DFT results

La₄PdPt₃Ge₄N₄ (No. 121)
functional: PET-OMat-S (machine-learned potential)
B0: 123 GPa

LiHg₂GaTe₄ (lithium mercury gallium telluride) (No. 121)
functional: PBEsol+D3(BJ)
B0: 41 GPa

CoPtB₂ (cobalt platinum boride) (No. 12)
functional: PBEsol
B0: 301 GPa

MgTl2SiTe4 (I-42m)
functional: HSE06
B0: 21 GPa

BaVSn2F8 (P-1)
functional: PBEsol
B0: 29 GPa

InGaAl₄P₆ (indium gallium aluminum phosphide) (No. 1)
functional: GFN1-xTB (tight binding)
B0: 70 GPa

Ti₆TlSnC₂ (titanium thallium tin carbide) (No. 225)
functional: LDA
B0: 173 GPa

Ca₂ScPd₄Ge₃ (calcium scandium palladium germanide) (No. 115)
functional: HSE06
B0: 92 GPa